Cl diffusion in fcc Cu (bulk) | DFT-PBEsol (remark: the same calculation in r2SCAN missed its lab check) | activation energy including any defect formation 1.60 eV
aluminum diffusion along the (10-13)[1-210] symmetric tilt grain boundary in hexagonal close-packed ruthenium | DFT-PBEsol (remark: the same calculation in r2SCAN missed its lab check) | activation energy including any defect formation (along [1-210]) 3.24 eV | activation energy including any defect formation (along [30-3-2]) 4.98 eV | activation energy in the easiest direction minus the bulk's -1.80 eV | activation energy in the easiest direction minus the bulk's, plus the segregation energy -2.36 eV
intergranular diffusion of Li along the Σ5 (210)[001] symmetrical tilt boundary in fcc Rh | RPBE (remark: the same calculation in r2SCAN missed its lab check) | activation energy including any defect formation (along [001]) 1.35 eV | activation energy including any defect formation (along [1-20]) 1.75 eV | activation energy in the easiest direction minus the bulk's -1.88 eV | activation energy in the easiest direction minus the bulk's, plus the segregation energy -2.12 eV
Br diffusion along the coincidence interface of Rh(111) with Al-terminated α-Al2O3(0001), 3:1 lattice match, 30° rotation, strains of -2.2% and -2.2% in Al2O3 | DFT-r2SCAN (remark: this method missed its lab check; an idealized interface; the cell's two interfaces act on each other across the thin layer) | activation energy including any defect formation (along [-101]) 2.11 eV | activation energy including any defect formation (along [1-21]) 2.11 eV | activation energy in the easiest direction minus the bulk's -0.78 eV | activation energy in the easiest direction minus the bulk's, plus the segregation energy -2.44 eV
lattice diffusion of Ag in Ir | RPBE (remark: the same calculation in r2SCAN missed its lab check) | activation energy including any defect formation 3.78 eV
O GB diffusion in bcc Mo (along the Σ3(111)[1-10] STGB) | DFT-PBEsol (remark: the same calculation in r2SCAN missed its lab check) | activation energy including any defect formation (along [1-10]) 1.64 eV | activation energy including any defect formation (along [11-2]) 1.64 eV